Simulation summary

Crystal & Symmetry & Functional & Shear modulus (Hill average) [GPa] & Young's modulus (Hill average) [GPa] & Elastic constant C11 [GPa] & Elastic constant C12 [GPa] & Elastic constant C13 [GPa] & Elastic constant C33 [GPa] \\
\hline
PtY$_{2}$Zn & No. 123 & MACE-MPA-0 (machine-learned potential) & 35.11 & 91.68 & 124.6 & 60.77 & 57.48 & 108.3 \\
Pd2AgAl & P4/mmm & PET-OMAD-S (machine-learned potential) & 54.04 & 144.5 & 218.9 & 97.35 & 127.7 & 184.3 \\